Calculated properties

At the Eliashberg theory (on r2SCAN's linear response, with PBEsol's spin-orbit correction) level, trigonal Ge1 Si1 Te3 (P-31m, No. 162) (spin-orbit: if heavy) shows a superconducting temperature by isotropic Eliashberg theory in r2SCAN, with any correction for spin-orbit coupling of 2.0 K, a superconducting temperature by anisotropic Eliashberg theory in r2SCAN, with any correction for spin-orbit coupling of 2.2 K, an electron-phonon coupling λ in r2SCAN, with any correction for spin-orbit coupling of 0.64, a logarithmic mean energy of the phonons that couple in r2SCAN, with any correction for spin-orbit coupling of 9.3 meV, a Sommerfeld coefficient γ in r2SCAN, with any correction for spin-orbit coupling of 12.32 mJ/(mol K²) and a London penetration depth without defects in r2SCAN, with any correction for spin-orbit coupling of 109 nm. At the isotropic Eliashberg theory in r2SCAN level, hexagonal In1 Mo1 Se2 (P63/mmc, No. 194) (spin-orbit: if heavy) shows a superconducting temperature by isotropic Eliashberg theory in r2SCAN, with any correction for spin-orbit coupling of 7.2 K.